Simulation summary

At the DFT (r2SCAN) level, tetragonal AgFe2Sc5 (#140) shows a g(EF) of 0.87 per eV per atom.